Calculations on K(110) deposited on tetragonal PbTiO3(100) with r2SCAN+rVV10 (remark: this method failed a lab check: work of separation) yield an interface separation energy of 0.956 J m⁻².
With r2SCAN+rVV10, we obtain for the monolayer PtS2/Au(111) interface a rigid work of separation of 0.751 J m⁻², an interlayer distance of 2.55 Å, a contact work function of 5.19 eV and a vacuum level shift on adding the 2D layer of -0.122 eV.
With r2SCAN+rVV10, we obtain for Pd(111) deposited on InGaN2(010) [wurtzite (10-10)], coincidence cell 3 (remark: this method failed a lab check: work of separation) an interface separation energy of 2.64 J m⁻².
Calculations on hexagonal BN(0001) deposited on CdTe(110) with r2SCAN+rVV10 yield an interface separation energy of 0.209 J m⁻², a shortest interfacial contact distance of 3.57 Å and an interface dipole potential step ΔV of -0.163 eV.
With DD-r2SCANH with spin-orbit coupling, we obtain for CaHI (space group P4/nmm) a theoretical band gap E_g of 4.85 eV.
With r2SCAN+rVV10, we obtain for PdSb2(100) deposited on Cu(100) an interface separation energy of 1.90 J m⁻², a shortest interfacial contact distance of 2.42 Å and a work function of the film minus that of the substrate of 0.0932 eV.
Calculations on cubic GaN(110) grown on KMgF3(110) with r2SCAN+rVV10 with HSE06 band edges yield a VBO (film relative to the substrate) of 4.48 eV and a CBO (film relative to the substrate) of -2.31 eV.
Calculations on YCu2Si2 (space group I4/mmm) with DFT-r2SCAN yield a total magnetic moment per atom of 0.00 μB/atom.